Computed values

compound	space group	case	theory	CBM depth below vacuum [eV]
Al2GaLi3O6 (010) surface	C2/m, no. 12	4.3 Å thick film	GGA-PBE	2.94